Calculations on crystalline Pt3W on amorphous HfO2 with 4.5 O/nm² between them with r2SCAN (remark: a learned potential made the glass; this method failed its lab check) yield an effective metal work function of 5.374 eV. Calculations on a film of PtS2(0001) on ScCl3(0001) with r2SCAN+rVV10 with HSE06 band edges yield a VBO (PtS2 − ScCl3) of 3.00 eV and a CBO (PtS2 − ScCl3) of -0.95 eV.